HSEsol predicts that Mg2HgZn2S5 (R3m) has a calculated band gap of 2.01 eV. DFT-PBEsol gives ZrTiNbN3 (P312) (remark: without LO-TO splitting) a top optical phonon of 552 cm⁻¹. PET-OMat-S (machine-learned potential) predicts that NaAlSnTe4 (I-4) has a shear modulus (Hill average) of 7.26 GPa, a Young's modulus (Hill average) of 18.64 GPa, an elastic constant C11 of 24.94 GPa, an elastic constant C12 of 6.58 GPa, an elastic constant C13 of 12.30 GPa and an elastic constant C33 of 16.98 GPa. r2SCAN+rVV10 gives ZnMoN2 (P63mc) (+3% equibiaxial strain in (10-10), other strain components zero) a density of states within about 0.2 eV of the Fermi level of 0.035 states/eV per atom, an energy relative to the unstrained cell of 36.79 meV/atom and a mean in-plane stress, positive in tension of 17.38 GPa. DFT (r2SCAN) predicts that BaCuZnGa2 (I-4m2) (with the lattice vectors of BaAuZnGa2) has a mean distance to the nearest neighbour of 2.788 Å and a mean distance from the Cu site to its 4 nearest neighbours of 2.608 Å. SOGGA11 gives Zr4Mo4Al3Ga (Amm2) an energy of formation of -0.32 eV per atom. r2SCANh gives LiCuSi4P6 (Cm) a volume of 18.2 Å³ per atom. DFT (r2SCAN) gives CuAuAgIn (P42/mmc) a resistivity at 300 K of 8.3 μΩ cm.